{"formula": "interstitial C near the interface of SiO2 on 4H-SiC(1-100)", "case": "6.2 Å into the 4H-SiC from interface 2, bonded to 1 C + 2 Si at charge +2, bonded to 4 Si at charge -2", "xc": "HSE06 hybrid DFT", "remark": "one site in one model; this method missed its lab check", "+2/+1 trap level above the valence band edge of 4H-SiC [eV]": 0.79, "depth of the +2/+1 charge transition level below the conduction band edge of 4H-SiC [eV]": 2.34, "(+2/+1) charge transition level above the VBM of amorphous SiO2 [eV]": 3.28, "CTL (+2/+1) depth below the a-SiO2 CBM [eV]": 4.19, "+1/0 trap level above the valence band edge of 4H-SiC [eV]": 1.52, "depth of the +1/0 charge transition level below the conduction band edge of 4H-SiC [eV]": 1.62}